A neutral Se-on-S antisite in Ge2SSe (space group Pmn21) (32-atom cell) was studied in rev-vdW-DF2, where its mean outward shift of the defect site's first shell of neighbours equals 0.082 Å and its largest shift of a host atom equals 0.088 Å.

Within r²SCAN, a neutral C antisite on the W site (C<sub>W</sub>) in WSiC<sub>2</sub> (space group R3m) (simulation box of 28 atoms) is found to have a mean outward shift of the defect site's first shell of neighbours of -0.232 Å and a largest shift of a host atom of 0.344 Å.

A neutral Te vacancy (site 1 of 2) in Hg3SeTe2 (space group P3m1) (24-atom cell) was studied in PBEsol, where its mean outward shift of the defect site's first shell of neighbours equals -0.486 Å and its largest shift of a host atom equals 1.132 Å.

A neutral Cu vacancy defect (Vac<sub>Cu</sub>) in ordered Sr<sub>0.5</sub>Ca<sub>0.5</sub>CuO<sub>2</sub> (space group P4/mmm) (simulation box of 32 atoms) was studied in PBE, where its mean outward shift of the defect site's first shell of neighbours equals 0.133 Å and its largest shift of a host atom equals 0.134 Å.

Within PBEsol, a neutral In vacancy defect (Vac<sub>In</sub>) in InGaBAs<sub>3</sub> (space group P3m1) (simulation box of 24 atoms) is found to have a mean outward shift of the defect site's first shell of neighbours of -0.434 Å and a largest shift of a host atom of 0.545 Å.

A neutral Ga vacancy in MgCdInGa3O8 (space group R3m) (28-atom cell) was studied in PBEsol, where its mean outward shift of the defect site's first shell of neighbours equals 0.196 Å and its largest shift of a host atom equals 0.348 Å.

A neutral Si vacancy defect (Vac<sub>Si</sub>) (site 4 of 5) in ordered Si<sub>0.5</sub>Ge<sub>0.5</sub> (space group Cm) (simulation box of 30 atoms) was studied in PBE, where its mean outward shift of the defect site's first shell of neighbours equals -0.551 Å and its largest shift of a host atom equals 2.194 Å.

A neutral Sb antisite on the P site (Sb<sub>P</sub>) in ordered AlP<sub>0.5</sub>Sb<sub>0.5</sub> (space group P-4m2) (simulation box of 32 atoms) was studied in PBE, where its mean outward shift of the defect site's first shell of neighbours equals 0.223 Å and its largest shift of a host atom equals 0.223 Å.

Within r²SCAN, a neutral Sn vacancy in Sn2Si3Ge5 (space group Cm) (30-atom cell) is found to have a mean outward shift of the defect site's first shell of neighbours of -0.400 Å and a largest shift of a host atom of 0.589 Å.

Within PBE, a neutral Si vacancy defect (Vac<sub>Si</sub>) in ordered Ge<sub>0.75</sub>Si<sub>0.25</sub> (space group R-3m) (simulation box of 72 atoms) is found to have a mean outward shift of the defect site's first shell of neighbours of -0.231 Å and a largest shift of a host atom of 0.389 Å.

Within PBEsol, neutral V_Nb (next to 2 C and 4 N) in orthorhombic Nb2WCN2 (space group Amm2, orthorhombic) (30-atom cell) is found to have a mean outward shift of the defect site's first shell of neighbours of 0.117 Å and a largest shift of a host atom of 0.157 Å.

Within r²SCAN, a neutral Th antisite on the Al site (Th<sub>Al</sub>) in ThAl<sub>3</sub> (space group P6<sub>3</sub>/mmc) (simulation box of 24 atoms) is found to have a mean outward shift of the defect site's first shell of neighbours of 0.066 Å and a largest shift of a host atom of 0.304 Å.

A neutral O vacancy defect (Vac<sub>O</sub>) (site 1 of 3) in ordered Sn<sub>0.75</sub>Ge<sub>0.25</sub>O<sub>2</sub> (space group Immm) (simulation box of 24 atoms) was studied in PBE, where its mean outward shift of the defect site's first shell of neighbours equals -0.016 Å and its largest shift of a host atom equals 0.576 Å.

Within PBE+D3(BJ), a neutral W-on-Ta antisite in WTaS2Se2 (space group P-6m2) (24-atom cell) is found to have a mean outward shift of the defect site's first shell of neighbours of -0.030 Å and a largest shift of a host atom of 0.052 Å.

Within r²SCAN, a neutral O vacancy (site 2 of 2) in GaAlO3 (space group R32) (40-atom cell) is found to have a mean outward shift of the defect site's first shell of neighbours of -0.023 Å and a largest shift of a host atom of 0.124 Å.

Within PBE+D3(BJ), a neutral S vacancy defect (Vac<sub>S</sub>) (next to 3 W) in NbWS<sub>4</sub> (space group P-6m2) (simulation box of 24 atoms) is found to have a mean outward shift of the defect site's first shell of neighbours of -0.035 Å and a largest shift of a host atom of 0.040 Å.